Compound; System; Functional; Remark; ΔE of ligand uptake [eV]
α-AlF3(01-12) at its sixfold site; reaction Al(NH2)2* + F* + NH3(g) → Al(NH2)3* + HF(g) at a top Al atom (originally bonded to 6 F), 1.92 nm² cell; rev-vdW-DF2//r2SCAN+rVV10; not checked against measurements; 0.78